Y3N2 (11-20) (R-3m), 6.9 Å thick film
functional: HSE03
workfunction: 2.94 eV

AgCo2NiF8, (010) film, about 10 Å thick (on the ordered crystal's own axes)
functional: GGA-PBEsol
remark: not the ground state
workfunction: 6.26 eV

PdPtGe (100) (P4/nmm), 9.6 Å thick film
functional: GGA-PBEsol
workfunction: 4.91 eV

V4AlSe8 (001) (F-43m), 5.0 Å thick film
functional: r²SCAN
remark: doubtful: the cell's symmetry or starting geometry may have kept it from a lower structure
workfunction: 5.46 eV

Ti3Mo2 (0001) (R-3m), 9.1 Å thick film
functional: HSE
workfunction: 3.62 eV

Mg5Rh4Ga2 (001) (P-1), 7.5 Å thick film
functional: v2-sregTM
workfunction: 3.93 eV

Y2InSn2 (100) (P4/mbm), 7.7 Å thick film
functional: r2SCAN+D3(BJ)-ATM
workfunction: 3.48 eV

TiTaW4 (Cmmm), (100) surface, 4.5 Å film
functional: r²SCAN
workfunction: 4.64 eV

Pt2Pd5 (001) (C2/m), 18.2 Å thick film
functional: r²SCAN
workfunction: 4.73 eV

Sc3NiGa3Ge2 (10-10) (P-62m), 11.4 Å thick film
functional: HSEsol
workfunction: 3.64 eV

LaRhIn2 (001) (Cmcm), 7.9 Å thick film
functional: HISS
workfunction: 3.87 eV

Ni3Au2CuSn6 (10-10) (P-31m), 12.2 Å thick film
functional: HSE
workfunction: 4.54 eV